Simulation summary

| compound | space group | system | method | enthalpy of formation [eV per atom] |
|---|---|---|---|---|
| NiSbO4 | Cmmm | - | r²SCAN | -1.28 |
| AgZnSiO₂(BO₃) | P6₅, #170 | - | r²SCAN | -2.03 |
| AgRhTe₄ | P2/m, #10 | NM calculation | r2SCAN+D4 | -0.24 |
| Co₅PtAu₆O₁₂ | P3̄1m, #162 | - | r2SCAN+U | -0.77 |
| RaCu₂ThS₄ | C2/m, #12 | - | r²SCAN | -1.58 |
| AgZnInO₃ | R3m, #160 | - | r²SCAN | -1.38 |
| Gd₄Pt₂N | Fd3̄m, #227 | - | r²SCAN | -1.21 |
| Na₂BiNbO₆ | P2₁/c, #14 | - | r²SCAN | -1.98 |
| Na3Ga2(PO4)3 | Ia-3d | - | r²SCAN | -2.37 |
| WFe₂Be₃ | P6/mmm, #191 | - | GGA-PBEsol | -0.05 |
| Mn9Ge | P4/m | - | r²SCAN | -0.05 |
| Ta₃Ni₇Te₂ | P4̄m2, #115 | - | r²SCAN | -0.27 |
| TaTe₂ | P6̄2c, #190 | - | r2SCAN+rVV10 | -0.39 |
| Hf₃TaNi₄AlSn₃ | P4̄2m, #111 | - | r²SCAN | -0.57 |
| KLi₅Nb₆O₁₂ | R3̄m, #166 | - | r²SCAN | -2.55 |
| Mg₂In₄Te₅ | P6̄m2, #187 | - | r2SCAN+rVV10 | -0.54 |